## antipolar orthorhombic (Pbca) ZrO2 with Y on 12.5% of the cation sites and compensating vacancies on 3.12% of the O sites, with the dopants filling adjacent cation planes in turn, normal to the polar phase's a axis, stress-free, Zr28Y4O62 cell
r2SCAN+rVV10 results
V per cation: 34.37 Å^3

## wurtzite AlN containing 41.7 at.% yttrium relative to total cations, stress-free, one quasi-random Al28Y20N48 cell, lowest unconstrained path found for polarization reversal in 48 formula units
r2SCAN+rVV10 results
saddle-point volume per cation site: 26.58 Å^3
c/a ratio at the transition state: 1.535
calculated energy gap (at the transition state): 2.65 eV

## Ge-substituted Pca2₁ Hf0.5Zr0.5O2, 18.8% of cation sites, stress-free, one quasi-random Hf13Zr13Ge6O64 cell, lowest unconstrained path found for polarization reversal in 32 formula units
r2SCAN+rVV10 results
remark: the polar phase is strongly distorted
saddle-point volume per cation site: 32.71 Å^3
calculated energy gap (at the transition state): 3.85 eV

## rock salt Al0.83Sc0.17N with Gd on 8.33% of the cation sites, stress-free, one quasi-random Al36Sc8Gd4N48 cell
r2SCAN+rVV10 results
V per cation: 18.96 Å^3

## antipolar orthorhombic (Pbca) HfO2 with Zn on 9.38% of the cation sites and compensating vacancies on 4.69% of the O sites, stress-free, one quasi-random Hf29Zn3O61 cell
r2SCAN+rVV10 results
V per cation: 32.78 Å^3

## wurtzite AlN with Ca on 8.33% of the cation sites and Si on 8.33% of the cation sites, (0001) film at 0% biaxial strain, one quasi-random Al40Ca4Si4N48 cell, lowest unconstrained path found for polarization reversal in 48 formula units
r2SCAN+rVV10 results
saddle-point volume per cation site: 21.77 Å^3
c/a ratio at the transition state: 1.622
calculated energy gap (at the transition state): 3.38 eV

## w-Ga0.75Sc0.25N with 6.25% O on the anion sublattice and 2.08% compensating vacancies on the cation sublattice, stress-free, one quasi-random Ga35Sc12N45O3 cell, uniform polarization reversal through the layered hexagonal structure
r2SCAN+rVV10 results
saddle-point volume per cation site: 23.01 Å^3
c/a ratio at the transition state: 1.334
calculated energy gap (at the transition state): 2.09 eV

## antipolar orthorhombic (Pbca) ZrO2 with Gd on 6.25% of the cation sites and compensating vacancies on 1.56% of the O sites, clamped to the polar phase's (001) plane at -2% biaxial strain, in its own lowest orientation, one quasi-random Zr30Gd2O63 cell
r2SCAN+rVV10 results
V per cation: 34.08 Å^3
σ_∥ (mean in-plane stress, tensile positive): -0.1 GPa